First-principles data

Compound & Symmetry & Case & Functional & Remark & Result \\
\hline
Cd2Hg2ZnTe5 & I-4m2 & - & PBEsol & doubtful: the gap is so narrow that the bands may be crossed or inverted & computed direct band gap 0.042 eV \\
MgMnP & P4/nmm & Sn substituting for Mg, 1 in 8 & HSE06 & - & electronic DOS in a window of about ±0.4 eV centered on the Fermi energy 0.201 states/eV per atom; spin polarisation near the Fermi level -83.58 %; total magnetization of the cell 32 μ_B; highest spin magnetic moment among all atomic sites 4.005 μ_B \\
(100)-oriented Y$_2$AuSi$_2$ surface & P4/mbm & 13.6 Å film & PBEsol & - & electronic DOS in a window of about ±0.2 eV centered on the Fermi energy 0.538 states/eV per atom \\
InGa2Sb3 & Cmc21 & - & r2SCAN+D4+SOC & doubtful: it includes the strain energy of another functional's geometry & E$_f$ -0.19 eV per atom \\
(001)-oriented β-LiSn surface & - & 17.1 Å film & HSE06 & - & workfunction 4.05 eV \\
Pd5CuIn2 & Pbam & Ag substituting for Cu, 1 in 4 & HSE06 & - & ΔE$_{sub}$ 0.24 eV \\
Ta$_3$V$_2$CN$_4$ & P-6m2 & neutral carbon on the nitrogen site (next to 6 Ta), 40-atom cell & PBEsol & - & electronic DOS in a window of about ±0.4 eV centered on the Fermi energy 0.449 states/eV per atom \\
(11-20)-oriented NaGeP surface & P6$_3$mc & 3.6 Å film & r2SCAN+rVV10 & - & computed direct band gap 1.062 eV \\
(100)-oriented Sr$_2$CaZn$_9$ surface & C2/m & 9.0 Å film & r2SCAN & - & specific surface energy 0.67 J/m² \\
CuBiHfS$_4$ & Imma & neutral interstitial sulfur, 28-atom cell & DD-RSH-CAM & - & computed max. energy gap near E$_F$ 1.330 eV; computed HOMO-LUMO energy gap ΔE$_{HL}$ 1.330 eV \\
Y2TeS & R3m & I substituting for Te, 1 in 13 & r2SCAN+SOC & doubtful: it includes the strain energy of another functional's geometry & ΔE$_{sub}$ 1.26 eV \\
ZrCuSn & P31m & neutral tin on the zirconium site, 27-atom cell, from the pure elements & r2SCAN+SOC & doubtful: it includes the strain energy of another functional's geometry & defect formation energy 2.02 eV \\